Calculated properties

## loss of the CH3NC(CH3)NCH2 ligand from Ru(CH3NC(CH3)NCH2)* to the Ru(0001) surface, leaving Ru*
harmonic transition-state theory on RPBE//rev-vdW-DF2 results
decadic logarithm of the forward rate coefficient in s⁻¹ at 200 °C: 3.5
decadic logarithm of the forward rate coefficient in s⁻¹ at 300 °C: 5.1
decadic logarithm of the forward rate coefficient in s⁻¹ at 400 °C: 6.2
base-10 logarithm of the per-site reverse rate constant in s⁻¹ at 300 °C and unit coverages: 5.1

## bond scission of adsorbed MoCl2 that gives MoCl* and Cl* on molybdenum (111)
harmonic transition-state theory on rev-vdW-DF2 results
remark: this method missed its lab check on barriers
decadic logarithm of the forward rate coefficient in s⁻¹ at 200 °C: 10.2
decadic logarithm of the forward rate coefficient in s⁻¹ at 300 °C: 10.7
decadic logarithm of the forward rate coefficient in s⁻¹ at 400 °C: 11.0
base-10 logarithm of the per-site reverse rate constant in s⁻¹ at 300 °C and unit coverages: 9.9